Calculated properties

Within binary-encounter-Bethe (BEB) theory on Hartree-Fock orbitals with an ωB97M-V threshold, gaseous SF3Br (name: bromotrifluorosulfur) (remark: not checked against measurements) is found to have a total cross section for ionization by electron impact at 100 eV of 8.81 Å², a total cross section for ionization by electron impact at 200 eV of 7.61 Å², a total cross section for ionization by electron impact at 500 eV of 4.80 Å² and a total cross section for ionization by electron impact at 1000 eV of 3.00 Å².